Computed values

Cs2Yb2BiAs (P4mm); r2SCAN+rVV10; quadrupole coupling size (As): 17.8 MHz; highest NQR line (As): 8.89 MHz
RbBe2B2O4(BO3) (Pmn21); DFT (r2SCAN); electrons per atom (filled shells, Rb 4p): 6.0; band centre from the valence band top (filled shells, Rb 4p): -8.38 eV; electrons per atom (filled shells, B 2p): 1.1; band centre from the valence band top (filled shells, B 2p): -4.59 eV; electrons per atom (filled shells, O 2p): 5.0; band centre from the valence band top (filled shells, O 2p): -2.86 eV
Cs2Sn3Sb2S10 (P21/c); r2SCAN+rVV10; gap slope with pressure: -92.5 meV/GPa; theoretical gap slope with log volume: 1.50 eV; theoretical least direct gap slope with log volume: 1.38 eV; hydrostatic bulk modulus: 16.2 GPa
Ca3MgZn8 (R3m); DFT (r2SCAN); shear modulus: 30.6 GPa; Young's modulus: 77.9 GPa; Poisson ratio: 0.27; density: 4.93 g/cm³; hydrostatic bulk modulus: 56.9 GPa; universal anisotropy index: 0.54